crystal; symmetry; functional; remark; E_f [eV/atom]; lab value
rhombohedral BiScSe₂Te; R3m; PBE+D3(BJ); -; -0.87; -
Rh2O3(II)-type In₂O₃; -; GGA-PBEsol; doubtful: it includes the strain energy of another functional's geometry; -1.65; In2O3 (Ia-3): formation enthalpy -930.9 kJ/mol (298 K)